First-principles data

* bare ruthenium (0001) substrate, band of the symmetric Ru-C stretch of CH3 bonded to three Ru (one mode per cell) at the reacting site before the step Me* → CH2* + H* (earlier: Me is adsorbed alone), cell area 1.0 nm²: r2SCAN+rVV10 average length of the stretching bonds 2.286 angstrom, Cartesian harmonic force constant k coupling the two atoms along their bond 2.1 eV/Å²
* (0001)-oriented β-Si3N4 with 6.0 NH2 and 6.0 NH surface species per nm², band of the antisymmetric Si-N stretch of NH bonded to two Si (one mode per cell) at the reacting site before the step Mo(CO)6 → Mo(CO)5* + CO, cell area 1.5 nm²: DFT (PBEsol) average length of the stretching bonds 1.718 angstrom
* α-cristobalite SiO2(101) surface with 4.9 single silanol groups per nm², band of the O-H stretch of OH bonded to Si (one mode per cell) at the reacting site after the step O-HfI3* + H2O → O-HfI2(OH)* + HI (earlier: HfI4 binds at O-H and loses I as HI), cell area 1.6 nm²: DFT (PBEsol) (remark: the product may have lower forms) average length of the stretching bonds 0.977 angstrom
* hydroxylated α-Al2O3(0001), with 15.3 bridging OH per nm², band of the C-C stretch of CH bonded to two C and Ru (mixed with the bend of CH bonded to two C and Ru; scissor of CH2 bonded to two C; one mode per cell) at the reacting site after the step Ru(chd)(CO)3 → Ru(chd)(CO)2* + CO (chd = 1,3-cyclohexadiene), 1.4 nm² cell: r2SCAN+rVV10 (remark: the product may have lower forms) average length of the stretching bonds 1.414 angstrom, Cartesian harmonic force constant k coupling the two atoms along their bond 30.7 eV/Å², fraction of the band's vibrational character from the assigned motion 41 %
* (2×1)-reconstructed Si(100) surface with each dimer atom capped by a single H, band of the symmetric C-H stretch of CH3 bonded to O (2 modes per cell) at the reacting site after the step Si-H* + SiPh(OMe)3 → Si-SiPh(OMe)2* + MeOH, cell area 1.2 nm²: DFT (PBEsol) (remark: the product may have lower forms) average length of the stretching bonds 1.108 angstrom
* bare Mo(110), band of the Mo-C stretch of C bonded to three Mo and O (one mode per cell) at the reacting site after the step Ru(dmbd)(CO)3 → Ru(dmbd)(CO)2* + CO* (dmbd = 2,3-dimethylbutadiene), 1.1 nm² cell: DFT (PBEsol) (remark: the product may have lower forms) average length of the stretching bonds 2.145 angstrom
* a-HfO2 with 6.7 surface OH sites per nm², band of the antisymmetric Hf-O stretch of OH bonded to two Hf (the lower in wavenumber of 2 such; one mode per cell) at the reacting site before the step O-HfCl3* + H2O → O-HfCl2(OH)* + HCl (earlier: HfCl4 binds at O-H and loses Cl as HCl), cell area 1.2 nm²: rev-vdW-DF2 (remark: one small patch, and a learned potential made the glass) average length of the stretching bonds 2.134 angstrom
* a-InGaZnO4 with 6.9 surface OH sites per nm², band of the W-F stretch of F bonded to W (mixed with the W-O stretch of OH bonded to Ga and W; skeletal bend at W bonded to five F and two O; the 3rd highest in wavenumber of 3 such; one mode per cell) at the reacting site before the step O-WF5* + H2O → O-WF4(OH)* + HF (earlier: WF6 binds at O-H and loses F as HF), cell area 1.2 nm²: r2SCAN+rVV10 (remark: one small patch, and a learned potential made the glass) average length of the stretching bonds 1.920 angstrom, Cartesian harmonic force constant k coupling the two atoms along their bond 16.3 eV/Å², fraction of the band's vibrational character from the assigned motion 30 %